Compound; Space group; Functional; Fermi velocity (RMS average) [10⁵ m/s]; Intraband plasma frequency for a-axis polarisation [eV]; Plasma frequency for light polarized along b [eV]; ħω_p,c [eV]
Co2Ga2Ge; P-3m1, #164; r²SCAN; 4.33; 5.12; 5.12; 3.77
MgNiGa4; Cmcm, #63; r²SCAN; 8.43; 6.87; 4.72; 6.07
ReGe2; C2/m; r²SCAN; 2.34; 1.63; 1.45; 2.44
ruthenium diboride (RuB2); Pmmn, #59; r²SCAN; 5.02; 3.25; 4.31; 3.29
Ni3In4; C2/m, #12; r²SCAN; 6.43; 5.10; 6.31; 4.83
Ba4Nb14O23; Cmmm; r²SCAN; 2.73; 1.05; 1.35; 2.94
Cu4Au3Al; P4/mmm, #123; r²SCAN; 10.38; 8.03; 8.03; 7.18
ordered Ba0.5Sr0.5Ga2; P6/mmm, #191; r²SCAN; 4.76; 3.85; 3.85; 1.79
Ag3Al; R3; r²SCAN; 7.11; 3.53; 3.53; 3.52
ZrTi2Sb; Cmcm, #63; r²SCAN; 3.76; 3.59; 1.86; 3.56
BaCu4As2; R-3m, #166; r²SCAN; 5.41; 2.88; 2.88; 2.57
shandite-type Pd3Tl2S2; -; r²SCAN; 3.63; 2.94; 2.94; 2.70
In3Se2S2; C2/m, #12; r²SCAN; 7.94; 1.75; 4.03; 4.01
Hf3TaC4; R-3m, #166; r²SCAN; 7.48; 5.04; 5.04; 4.60
Sr3Au; Cmcm; r²SCAN; 3.79; 2.48; 3.15; 3.28
PbTaSe2; P-6m2, #187; r²SCAN; 6.31; 4.67; 4.67; 2.33